According to r2SCAN meta-GGA, a neutral Cu interstitial (Cu_i) in tetragonal AgCu2Y5 (space group I4/mcm) (32 atoms per supercell) has a density of states N(E) averaged over approximately EF ± 0.4 eV of 1.038 states/eV per atom.
According to DFT-LDA, orthorhombic GeNbPt (space group Pnma) has a density of states N(E) averaged over approximately EF ± 0.4 eV of 0.648 states/eV per atom.
According to DFT (PBEsol), Sr incorporated on the K sublattice (Sr_K) in tetragonal CsIn2KPb2 (space group P4mm) (1 out of 4) (remark: doubtful) has a density of states N(E) averaged over approximately EF ± 0.4 eV of 0.227 states/eV per atom.
According to DFT-LDA, trigonal Al2C2V3W (space group P3m1) has a density of states N(E) averaged over approximately EF ± 0.4 eV of 0.574 states/eV per atom.